First-principles data

optB88-vdW//r²SCAN+rVV10 run on clean Ru(0001) surface, reaction HfCl4 → HfCl3* + Cl* at a full inhibitor layer of 1,2,4-triazole (bound by triazole → C2H3N3*; 3.8 per nm²), less one molecule per cell,, 1.57 nm² cell (remark: not checked against measurements; an unconfirmed saddle; the inhibitors move aside, over an unknown barrier) finished: TS energy relative to separated reactants = -2.55 eV, ΔE‡ shift of the TS level by the inhibitor (inhibited − uninhibited, best site on each) = -0.31 eV
r²SCAN ΔSCF on r²SCAN+rVV10 geometries run on SiO2(101) (α-cristobalite, single SiOH: 4.9 nm⁻²), In atom (in Cl3HHfInO2; bonded to 2 O, and to 2 O of the surface) of the adsorbed product of the step In-O-H* + HfCl4 → In-O-HfCl3* + HCl (earlier: InMe3 binds at O-H and loses Me as CH4, then H2O replaces the grafted group's Me with OH, releasing CH4 (twice)), coverage 0.61 per nm² (remark: not checked against measurements; the product may have lower forms) finished: core-level shift (CLS) of In 3d5/2 relative to indium coordinated by 3 C in a free trimethylindium molecule = 0.96 eV, initial-state part of the In 3d5/2 shift (relative to In bonded to 3 C in gaseous InMe3) = 1.38 eV, final-state (screening) part of the In 3d5/2 shift (relative to In bonded to 3 C in gaseous InMe3) = -0.42 eV